(101) surface of α-cristobalite SiO<sub>2</sub> with a single-silanol density of 4.9 nm⁻², etch step H(g) → H (on the site's own Si), with the surface's Si-C parted (the first reaction of H• near the Si-O back bond of (*CH2)2(*O)SiF; CH2 in place of two of the site's O neighbours), periodic slab with a lateral area of 1.63 nm²; RPBE//r2SCAN+rVV10 (remark: not checked against measurements); reactant adsorption energy (negative if bound) -0.02 eV; energy of reaction (infinitely separated reactants to product) 0.39 eV